{"formula": "Bi5Ir2O12", "sg": "C2/m", "xc": "DFT-r2SCAN", "largest atomic moment [μB]": 0.25, "magnetisation [T]": 0.00, "size of the spin polarisation at Fermi level [%]": 0.00, "lead of parallel spins over the best other order [meV per magnetic atom]": -6}
{"formula": "Zr3FeN", "sg": "#63", "xc": "DFT-r2SCAN", "largest atomic moment [μB]": 2.08, "magnetisation [T]": 0.00, "size of the spin polarisation at Fermi level [%]": 0.00, "lead of parallel spins over the best other order [meV per magnetic atom]": -72}
{"formula": "YCu3O4", "sg": "Pm-3n", "xc": "DFT-r2SCAN", "largest atomic moment [μB]": 0.34, "magnetisation [T]": 0.00, "size of the spin polarisation at Fermi level [%]": 0.00, "lead of parallel spins over the best other order [meV per magnetic atom]": -13}
{"formula": "Sr2MnRuO6", "sg": "I4/m", "xc": "DFT-r2SCAN", "remark": "the magnetic order is undecided", "largest atomic moment [μB]": 3.06, "magnetisation [T]": 0.00, "size of the spin polarisation at Fermi level [%]": 0.00, "lead of parallel spins over the best other order [meV per magnetic atom]": -97}
{"formula": "LiFe2", "sg": "#227", "xc": "DFT-r2SCAN", "largest atomic moment [μB]": 2.80, "magnetisation [T]": 1.50, "size of the spin polarisation at Fermi level [%]": 67, "lead of parallel spins over the best other order [meV per magnetic atom]": 39}
{"formula": "Nb6PtGe", "sg": "Pm-3", "xc": "r2SCAN+rVV10", "remark": "the magnetic order is undecided", "largest atomic moment [μB]": 0.14, "magnetisation [T]": 0.12, "size of the spin polarisation at Fermi level [%]": 13, "lead of parallel spins over the best other order [meV per magnetic atom]": 3}
{"formula": "Ba3OsN3", "sg": "P63/m", "xc": "DFT-r2SCAN", "largest atomic moment [μB]": 0.50, "magnetisation [T]": 0.00, "lead of parallel spins over the best other order [meV per magnetic atom]": -52}
{"formula": "Fe6Ga2B", "sg": "#123", "xc": "DFT-r2SCAN", "largest atomic moment [μB]": 2.75, "magnetisation [T]": 1.56, "size of the spin polarisation at Fermi level [%]": 41, "lead of parallel spins over the best other order [meV per magnetic atom]": 51}
{"formula": "Ag2ZnMnO4", "sg": "#13", "xc": "r2SCAN+U", "largest atomic moment [μB]": 2.71, "magnetisation [T]": 0.00, "lead of parallel spins over the best other order [meV per magnetic atom]": -3}
{"formula": "Y2Co2I", "sg": "#194", "xc": "DFT-r2SCAN", "remark": "the magnetic order is undecided", "largest atomic moment [μB]": 1.68, "magnetisation [T]": 0.28, "size of the spin polarisation at Fermi level [%]": 20, "lead of parallel spins over the best other order [meV per magnetic atom]": 4}
{"formula": "GdAgBi2", "sg": "#129", "xc": "r2SCAN+rVV10", "largest atomic moment [μB]": 7.11, "magnetisation [T]": 0.00, "size of the spin polarisation at Fermi level [%]": 0.00, "lead of parallel spins over the best other order [meV per magnetic atom]": -10}
{"formula": "Li7W5O16", "sg": "Cm", "xc": "r2SCAN+U+rVV10", "remark": "the magnetic order is undecided", "largest atomic moment [μB]": 0.17, "magnetisation [T]": 0.04, "lead of parallel spins over the best other order [meV per magnetic atom]": 0.0}